DFT results

hydroxylated m-HfO₂(1̄11) with terminal and bridging OH coverages of 2.3 and 2.3 nm⁻², O atom (in Cl2OV; bonded to V, and to Hf of the surface) of the adsorbed product of the step O-H* + VOCl3 → O-VOCl2* + HCl, adsorbed at an areal density of 0.76/nm²
functional: r²SCAN+rVV10
remark: the product may have lower forms
bond length O-V: 1.66 Å
bond length O-Hf (to the surface): 2.15 Å
height above the adsorbate-free surface's top heavy atom: 0.4 Å